| Formula | Symmetry | System | Theory | Workfunction [eV] |
|---|---|---|---|---|
| PtCu3 | P63/mmc | (0001) surface, 8.4 Å film | HSE06 | 4.95 |